First-principles data

1. AgHg2GaS4 (I-42m): an optimally tuned hybrid (PBE-based) tuned short-range Fock exchange fraction α 25.0 %, spatial spread of the Wannier orbital on which the hybrid functional is tuned 2.30 Å²
2. LiZn2AlS4 (Pmn21): an optimally tuned hybrid (PBE-based) tuned short-range Fock exchange fraction α 36.1 %, spatial spread of the Wannier orbital on which the hybrid functional is tuned 2.04 Å²
3. W2Si2SeS7 (Pc): an optimally tuned hybrid (PBE-based) tuned short-range Fock exchange fraction α 6.3 %, spatial spread of the Wannier orbital on which the hybrid functional is tuned 4.27 Å²
4. Sc6WO12 (R-3): an optimally tuned hybrid (PBE-based) tuned short-range Fock exchange fraction α 26.5 %, spatial spread of the Wannier orbital on which the hybrid functional is tuned 1.10 Å²
5. Bi2O2(C4O4) (C2/m): an optimally tuned hybrid (PBE-based) tuned short-range Fock exchange fraction α 21.2 %, spatial spread of the Wannier orbital on which the hybrid functional is tuned 1.01 Å²
6. wurtzite-stannite Cu2CdSiSe4: an optimally tuned hybrid (PBE-based) tuned short-range Fock exchange fraction α 26.6 %, spatial spread of the Wannier orbital on which the hybrid functional is tuned 4.34 Å²
7. Na2LiBiO4 (P4_2/mnm): an optimally tuned hybrid (PBE-based) tuned short-range Fock exchange fraction α 23.1 %, spatial spread of the Wannier orbital on which the hybrid functional is tuned 0.93 Å²
8. CuZnScS3 (R3m): an optimally tuned hybrid (PBE-based) tuned short-range Fock exchange fraction α 29.5 %, spatial spread of the Wannier orbital on which the hybrid functional is tuned 2.15 Å²
9. CsCu2PaSe4 (C2/m): an optimally tuned hybrid (PBE-based) tuned short-range Fock exchange fraction α 30.4 %, spatial spread of the Wannier orbital on which the hybrid functional is tuned 2.89 Å²
10. Rb2HfO2(O2) (C2/c): an optimally tuned hybrid (PBE-based) tuned short-range Fock exchange fraction α 37.1 %, spatial spread of the Wannier orbital on which the hybrid functional is tuned 1.68 Å²
11. HfSi2P4 (R3m): an optimally tuned hybrid (PBE-based) tuned short-range Fock exchange fraction α 14.5 %, spatial spread of the Wannier orbital on which the hybrid functional is tuned 3.37 Å²
12. K15In7Ir8O30 (P-1): an optimally tuned hybrid (PBE-based) tuned short-range Fock exchange fraction α 20.1 %, spatial spread of the Wannier orbital on which the hybrid functional is tuned 3.74 Å²